DFT results

At the r²SCAN+rVV10 with HSE06 band edges level, a Te_As center in Ba2Sr3As4 [P21/c, No. 14] (Wyckoff site 4e at 0.4, 0.53, 0.68, growth conditions giving the lowest defect formation energy) (remark: further charges may be stable) shows a formation energy with Fermi level at valence band top (charge +1) of -0.28 eV.
At the r²SCAN with HSE06 band edges level, an In_Cd center in CdZn3S4 [P-43m, No. 215] (in the growth limit that most favours this defect) (remark: further charges may be stable) shows a formation energy with Fermi level at valence band top (charge +1) of -1.75 eV and a formation energy with Fermi level at valence band top (charge -1) of 4.60 eV.
At the r²SCAN with HSE06 band edges level, a H_i center in zinc hexafluorostannate [R-3, No. 148] (in the growth limit that most favours this defect) shows a formation energy with Fermi level at valence band top (charge +1) of -3.21 eV and a formation energy with Fermi level at valence band top (charge -1) of 7.86 eV.
At the r²SCAN with HSE06 band edges level, a Li_i center in pyrite-type stannic oxide [Pa-3, No. 205] (in the growth limit that most favours this defect) shows a formation energy with Fermi level at valence band top (charge +1) of -0.67 eV and a formation energy with Fermi level at valence band top (charge 0) of 1.90 eV.
According to r²SCAN with HSE06 band edges, a V_Cu center in Cu3P4S3Br3 [Pnma, No. 62] (Wyckoff position 8d at (0.18, 0.02, 0.47), chemical potentials set by the host's decomposition phases) (remark: further charges may be stable) has a formation energy with Fermi level at valence band top (charge 0) of 1.18 eV and a formation energy with Fermi level at valence band top (charge -1) of 1.22 eV.
According to r²SCAN with HSE06 band edges, an Al_Be center in Be2GeSiP4 [I-4, No. 82] (Wyckoff position 2c at (0, 0.5, 0.25), growth conditions giving the defect its lowest formation energy) has a formation energy with Fermi level at valence band top (charge +1) of -0.66 eV and a formation energy with Fermi level at valence band top (charge 0) of 0.87 eV.
At the r²SCAN with HSE06 band edges level, a V_Mg center in sodalite-type Mg4P6N12S (in the growth limit that most favours this defect) shows a formation energy with Fermi level at valence band top (charge +4) of 2.25 eV, a formation energy with Fermi level at valence band top (charge +3) of 2.38 eV, a formation energy with Fermi level at valence band top (charge +2) of 3.10 eV, a formation energy with Fermi level at valence band top (charge -1) of 6.10 eV and a formation energy with Fermi level at valence band top (charge -2) of 8.66 eV.
At the r²SCAN+rVV10 with HSE06 band edges level, a V_Se center in Mg3Te2Se [Cc, No. 9] (in the growth limit that most favours this defect) (remark: further charges may be stable) shows a formation energy with Fermi level at valence band top (charge +2) of -1.20 eV, a formation energy with Fermi level at valence band top (charge +1) of 0.34 eV, a formation energy with Fermi level at valence band top (charge 0) of 1.70 eV, a formation energy with Fermi level at valence band top (charge -1) of 4.65 eV and a formation energy with Fermi level at valence band top (charge -2) of 8.24 eV.
At the r²SCAN with HSE06 band edges level, Cr on Hf's site in Hf2N2Se [P63/mmc] (in the growth that favours it most) shows a formation energy with Fermi level at valence band top (charge +2) of 2.41 eV, a formation energy with Fermi level at valence band top (charge +1) of 2.33 eV, a formation energy with Fermi level at valence band top (charge 0) of 2.26 eV, a formation energy with Fermi level at valence band top (charge -1) of 2.91 eV and a formation energy with Fermi level at valence band top (charge -2) of 4.18 eV.
According to r²SCAN+rVV10 with HSE06 band edges, interstitial Li in LiBaAs [P-6m2] (in the growth that favours it most) (remark: further charges may be stable) has a formation energy with Fermi level at valence band top (charge +1) of 0.11 eV and a formation energy with Fermi level at valence band top (charge 0) of 1.01 eV.
According to r²SCAN with HSE06 band edges, a Zn_Sc center in cubic scandium trifluoride (in the growth limit that most favours this defect) has a formation energy with Fermi level at valence band top (charge 0) of 0.85 eV and a formation energy with Fermi level at valence band top (charge -1) of 4.01 eV.
According to r²SCAN with HSE06 band edges, a Br_S center in skutterudite Co2Ge3S3 [R-3, No. 148] (18f position, fractional coordinates 0.05, 0.45, 0.1, synthesis conditions most favouring the defect) (remark: further charges may be stable) has a formation energy with Fermi level at valence band top (charge +1) of 1.21 eV and a formation energy with Fermi level at valence band top (charge 0) of 2.35 eV.
According to r²SCAN with HSE06 band edges, a V_Y center in BaYAuS3 [Cmcm, No. 63] (in the growth limit that most favours this defect) (remark: further charges may be stable; By its imaginary polar vibration the perfect crystal would distort at 0 K, and these numbers are for the undistorted form) has a formation energy with Fermi level at valence band top (charge +1) of 1.02 eV, a formation energy with Fermi level at valence band top (charge -1) of 1.37 eV, a formation energy with Fermi level at valence band top (charge -2) of 1.84 eV and a formation energy with Fermi level at valence band top (charge -3) of 2.59 eV.
At the r²SCAN with HSE06 band edges level, a V_Na center in Na2HgO2 [I4/mmm, No. 139] (in the growth limit that most favours this defect) (remark: further charges may be stable) shows a formation energy with Fermi level at valence band top (charge +1) of 2.61 eV, a formation energy with Fermi level at valence band top (charge 0) of 2.33 eV and a formation energy with Fermi level at valence band top (charge -1) of 3.21 eV.
At the r²SCAN+rVV10 with HSE06 band edges level, a V_Tl center in thallium bismuth ditelluride [R-3m, No. 166] (in the growth limit that most favours this defect) shows a formation energy with Fermi level at valence band top (charge 0) of 0.34 eV and a formation energy with Fermi level at valence band top (charge -1) of 0.35 eV.
According to r²SCAN+rVV10 with HSE06 band edges, a Te_Ge center in Ge3TeSe2 [P3m1, No. 156] (Wyckoff 1b, x = 1/3, y = 2/3, z = 0.32, at the chemical potential limit most favourable to the defect) (remark: further charges may be stable) has a formation energy with Fermi level at valence band top (charge +2) of 0.82 eV, a formation energy with Fermi level at valence band top (charge +1) of 1.15 eV and a formation energy with Fermi level at valence band top (charge 0) of 1.36 eV.
According to r²SCAN with HSE06 band edges, a H_i center in Th2S5 [Pbcn, No. 60] (in the growth limit that most favours this defect) has a formation energy with Fermi level at valence band top (charge +1) of 0.22 eV, a formation energy with Fermi level at valence band top (charge 0) of 2.60 eV and a formation energy with Fermi level at valence band top (charge -1) of 4.01 eV.
According to r²SCAN+rVV10 with HSE06 band edges, a Se_Ge center in GeSeS [P21/c, No. 14] (in the growth limit that most favours this defect) (remark: further charges may be stable) has a formation energy with Fermi level at valence band top (charge +2) of 0.10 eV, a formation energy with Fermi level at valence band top (charge +1) of 1.04 eV and a formation energy with Fermi level at valence band top (charge 0) of 1.50 eV.
At the r²SCAN with HSE06 band edges level, a S_Al center in Ag2AlBS4 [I-4, No. 82] (in the growth limit that most favours this defect) (remark: further charges may be stable) shows a formation energy with Fermi level at valence band top (charge 0) of 2.25 eV, a formation energy with Fermi level at valence band top (charge -1) of 3.30 eV, a formation energy with Fermi level at valence band top (charge -2) of 5.38 eV and a formation energy with Fermi level at valence band top (charge -3) of 7.45 eV.
According to r²SCAN with HSE06 band edges, Zn on Sr's site in SrZnAsF [P4/nmm] (in the growth that favours it most) has a formation energy with Fermi level at valence band top (charge 0) of 2.37 eV, a formation energy with Fermi level at valence band top (charge -1) of 3.27 eV and a formation energy with Fermi level at valence band top (charge -2) of 4.39 eV.
According to r²SCAN+rVV10 with HSE06 band edges, Pm on In's site in InAl4Sb5 [Imm2] (in the growth that favours it most) has a formation energy with Fermi level at valence band top (charge +1) of 2.33 eV, a formation energy with Fermi level at valence band top (charge 0) of 2.25 eV, a formation energy with Fermi level at valence band top (charge -1) of 3.71 eV and a formation energy with Fermi level at valence band top (charge -3) of 7.64 eV.
At the r²SCAN with HSE06 band edges level, interstitial H in Cu2InAlS4 [I-42m] (in the growth that favours it most) shows a formation energy with Fermi level at valence band top (charge +1) of 0.86 eV and a formation energy with Fermi level at valence band top (charge -1) of 3.24 eV.
According to r²SCAN with HSE06 band edges, a Se_P center in Ba3Si4P6 [P21/m, No. 11] (Wyckoff site 2e at 0.1, 0.25, 0.41, growth conditions giving the lowest defect formation energy) has a formation energy with Fermi level at valence band top (charge +1) of 0.38 eV and a formation energy with Fermi level at valence band top (charge 0) of 1.46 eV.
According to r²SCAN with HSE06 band edges, Pm on Cu's site in Cu2SiSeS2 [Imm2] (in the growth that favours it most) (remark: further charges may be stable) has a formation energy with Fermi level at valence band top (charge +2) of 1.83 eV, a formation energy with Fermi level at valence band top (charge +1) of 2.91 eV and a formation energy with Fermi level at valence band top (charge 0) of 3.96 eV.